- InGaZnO4 (indium gallium zinc oxide) [P2/m], nitrogen interstitial, Ga and Zn ordered in rows, charge 0, C1 but nearly Cs symmetry, atom: the defect's N, with 1 O, 1 Ga and 1 In as neighbours: r²SCAN highest single-atom vibrational wavenumber with all other atoms frozen 875 cm^-1, Einstein-oscillator wavenumber ν̃_E for one atom vibrating along its second-stiffest axis in an otherwise rigid lattice 706 cm^-1, lowest vibrational wavenumber from the single-atom partial Hessian (all other atoms frozen) 275 cm^-1